First-principles data

1. bixbyite indium sesquioxide (space group Ia-3), N at an interstitial site (N<sub>i</sub>), charge +2, spin 1/2, about C1 symmetry, nucleus: In with 5 O at 2.08 to 2.20 Å, 3.49 Å from the atom with the most spin: DFT-HSE06 NQCC of ¹¹⁵In 148 MHz, asymmetry parameter of the electric-field-gradient (EFG) tensor 0.82, Voronoi spin population of the atom 0.002 electrons, atomic p spin population ρ<sub>p</sub> (PAW sphere) 0.001 electrons, atomic d spin population ρ<sub>d</sub> (PAW sphere) 0.001 electrons
2. InGaZnO4 (space group P2/m), Li on Zn's site next to Li on Zn's site, Ga and Zn ordered in rows, charge -1, spin 1/2, about Cs symmetry, nucleus: In with 6 O at 2.14 to 2.26 Å, 3.06 Å from the atom with the most spin: DFT-HSE06 NQCC of ¹¹⁵In 221 MHz, asymmetry parameter of the electric-field-gradient (EFG) tensor 0.56, Voronoi spin population of the atom -0.002 electrons, N<sub>s</sub>↑ − N<sub>s</sub>↓ in the atom's PAW sphere -0.001 electrons, atomic p spin population ρ<sub>p</sub> (PAW sphere) -0.002 electrons
3. monoclinic gallia, O interstitial neighboring In incorporated on the Ga sublattice (O<sub>i</sub>–In<sub>Ga</sub>), charge -1, spin 1/2, on the Ga site with 6 O at a mean 2.00 Å, about C1 symmetry, nucleus: In with 7 O at 2.10 to 2.29 Å, part of the defect, 2.29 Å from the atom with the most spin: DFT-HSE06 (remark: this charge is never the stable one) NQCC of ¹¹⁵In 133 MHz, asymmetry parameter of the electric-field-gradient (EFG) tensor 0.86, Voronoi spin population of the atom -0.007 electrons, N<sub>s</sub>↑ − N<sub>s</sub>↓ in the atom's PAW sphere -0.006 electrons, atomic p spin population ρ<sub>p</sub> (PAW sphere) -0.006 electrons, atomic d spin population ρ<sub>d</sub> (PAW sphere) 0.001 electrons